Simulation summary

With transition-state theory on r2SCAN+rVV10, we obtain for the reaction [C4H7O]* + Mo(NtBu)2(NMe2)2 → NMe2* + [C4H7O]Mo(NtBu)2(NMe2)* (Mo(NtBu)2(NMe2)2 = bis(tert-butylimido)bis(dimethylamido)molybdenum) at a full inhibitor layer of butanal (bound by butanal → C4H7O* + ½ H2; 5.9 per nm²) on bare (110) face of molybdenum (at a gas pressure of 10 Pa, in a 1.54 nm² simulation cell) (remark: not checked against measurements; a structure isn't fully relaxed; from a constrained structure, not a true saddle; with estimated vibrations) a log10 of the prefactor of the reaction from the adsorbed state in s⁻¹ (250 °C) of 9.5 and a log10 of the rate constant of the reaction from the adsorbed state in s⁻¹ (250 °C) of -48.9.
Calculations on the gas-phase reaction SiH3N(CH3)2 → SiH3NCH3 + CH3 with ωB97M(2)//PBE0-D3(BJ) (remark: not checked against measurements) yield a reaction enthalpy at 298 K of 362.2 kJ/mol.
Calculations on Si_Ga in GaInO₄Zn [P2/m] (Ga and Zn ordered in rows, charge +1, atom: Ga with 5 O at 1.87 to 2.09 Å, 3.3 Å from the defect) with r2SCAN ΔSCF (remark: such values missed their lab check, which had only other elements) yield a core-level Ga 2p binding-energy shift (relative to the perfect crystal) of 0.55 eV, an initial-state part of the Ga 2p shift (relative to the perfect crystal) of 0.53 eV and a final-state (screening) part of the Ga 2p shift (relative to the perfect crystal) of 0.02 eV.
With HSE06 on r2SCAN geometries, we obtain for an O atom (bonded to 3 In; 1.66 Å from the defect) at interstitial H (charge -1; as a hydroxyl; nearest metals In at 2.6 Å, In at 2.7 Å, In at 2.8 Å, In at 2.9 Å and In at 2.9 Å) in amorphous In2O3 (remark: such values missed their lab check; a learned potential made the glass; it may ionize in a larger cell; metals trap two of the electrons, and in HSE06 such forms are almost never as stable as charge +1; includes a lasting rearrangement of the glass) a quadrupole coupling C_Q of ¹⁷O of 3.92 MHz.
With r2SCAN+rVV10, we obtain for rock-salt-structured MgO with Mg-site Be substitution (4 in 16 f.u.) (one quasi-random supercell, (111)-oriented film, 0% epitaxial strain, P1 symmetry) (remark: not checked against measurements; for one orientation of the dopants) an effective coordination number of Mg of 5.8, a largest displacement of Mg from its ideal site of 0.25 Å and a largest displacement of O from its ideal site of 0.30 Å.
Calculations on Si-N bond breaking by H2O (aqueous, Si3N4 cluster model Si(OH)₃-NHSiH₃) (neat H₂O, associative path, 3 added explicit H₂O) with ωB97M-V/SMD//B3LYP-D4 (remark: this method missed its lab check) yield an electronic energy of the reactant complex relative to the separated reactants of -41.2 kJ/mol, an electronic energy of the first transition state relative to the separated reactants (Si-O forms and 2 H transfers) of 35.7 kJ/mol, an electronic energy of the intermediate relative to the separated reactants (adduct) of -39.4 kJ/mol, an electronic energy of the second transition state relative to the separated reactants (Si-N breaks) of -32.9 kJ/mol and an electronic energy of the product complex relative to the separated reactants of -70.0 kJ/mol.
Calculations on halite-type Al₀.₆₇Sc₀.₃₃N with boron replacing 12.5% of the host cations (fully relaxed, single Al₂₆Sc₁₆B₆N₄₈ SQS) with r2SCAN+rVV10 (remark: this method missed its lab check) yield an energy relative to the wurtzite phase of 133.4 meV per formula unit.
Calculations on Ta migration by the vacancy mechanism in MoSi2 [I4/mmm] (on Mo's site, paired with a vacancy of Mo) with PBEsol on r2SCAN geometries (remark: not checked against measurements; may not be converged with the cell's size; a structure wasn't relaxed in its final electronic state) yield a solute-vacancy binding energy (positive if they attract) of 0.04 eV.